{"compound": "rhombohedral BaCaMg2Au4", "space_group": "R-3m, #166", "method": "r2SCAN meta-GGA", "shortest Mg–Au bond length [angstrom]": 2.76, "shortest Ca–Au bond length [angstrom]": 3.00, "shortest Ba–Au bond length [angstrom]": 3.44}
{"compound": "tetragonal CaPdAuGe", "space_group": "P4/nmm, #129", "method": "r2SCAN meta-GGA", "density of states at the Fermi level [per eV per atom]": 0.45}